PET-MAD-S 1.6 (machine-learned potential) run on Bi3S4 (R-3m), Se substituting for S (3-fold site), 1 in 16 (remark: doubtful: it includes the strain energy of another functional's geometry) finished: substitution energy = -0.04 eV
DFT-PBEsol run on Nb4InGaB2 (P-6m2), Cd substituting for In (CdIn), 1 in 4 finished: substitution energy = 0.71 eV